Computed values

* Cl2 I1 K3 (P-6m2): MACE-MPA-0 (machine-learned potential) stiffness matrix element C44 7.36 GPa
* Pb6MgSe7 (R-3m): GFN1-xTB (tight binding) stiffness matrix element C44 56.86 GPa